Calculations on Y on the Hf site ($\mathrm{Y_{Hf}}$) in baddeleyite-type HfO$_2$ (charge +1, spin 1, about C1 symmetry, nucleus: O with 3 Hf at 2.04 to 2.16 Å, 2.7 Å from the atom with the most spin) with PBEsol on HSE06 geometries (remark: a lower, rearranged state exists) yield a Fermi contact hyperfine coupling a$_{iso}$ of ¹⁷O of -4.16 MHz, a ¹⁷O dipolar hyperfine coupling T (A∥ = a$_{iso}$ + 2T) of -8.09 MHz, an e²qQ/h for ¹⁷O of -1.52 MHz and a spin-up minus spin-down electron count in the atom's Voronoi cell of 0.107 electrons.